Calculated properties

[r²SCAN] cubic Sc2PdAg in Fm-3m (remark: without LO-TO splitting): ω_max(Γ) = 230 1/cm